DFT results

With HSE06, we obtain for Zn2Ge (Fm-3m) a mean atomic volume of 18.2 Å3/atom.
With rVV10, we obtain for SbTe (I4/mmm, No. 139) a mean atomic volume of 33.4 Å3/atom.